Computed values

CsInVCl$_6$ (space group P312), (11$\bar{2}$0) facet, 9.8-Å-thick slab by DFT-PBEsol (remark: not the ground state; doubtful: the cells may differ in a second way, such as a distortion that only some of them made, so their differences needn't come from the stated change) => γ$_{surf}$ 0.24 J m-2
NbNi2Al3 (space group P4/mmm), (110) surface, 4.0 Å film by WC => γ$_{surf}$ 2.03 J m-2
Y$_2$IrNi (space group Amm2), (010) facet, 3.9-Å-thick slab by r2SCAN+rVV10 => γ$_{surf}$ 1.51 J m-2
TiHf2NbO8 (space group Cmmm), (100) surface, 10.1 Å film by DFT-HSE06 (remark: doubtful: it includes the strain energy of another functional's geometry) => γ$_{surf}$ 1.20 J m-2
Ta$_3$Mo (space group P4/nmm), (100) facet, 9.7-Å-thick slab by MACE-MPA-0 (machine-learned potential) => γ$_{surf}$ 2.90 J m-2
K$_5$H$_3$F$_2$ (space group C2/m), (100) facet, 11.1-Å-thick slab by DFT-r2SCAN => γ$_{surf}$ 0.44 J m-2
Ba$_3$Si$_2$As$_4$ (space group C2/c), (001) facet, 6.5-Å-thick slab by DFT-PBEsol => γ$_{surf}$ 0.37 J m-2
alpha-ZrSi (space group Pnma), (110) surface, 8.3 Å film by SevenNet-l3i5 (machine-learned potential) => γ$_{surf}$ 1.78 J m-2